Calculated properties

Crystal, System, Functional, Remark, Hirshfeld spin moment of Sn [Bohr magnetons], Total magnetisation [Bohr magnetons]
"lone tin atom on a free-standing one-layer 1T-ZrS2 membrane with two S vacancies, one in each face and as near each other as possible", at the transition state for passing through, r2SCAN+rVV10, the spin state depends on the k-mesh, 0.00, 2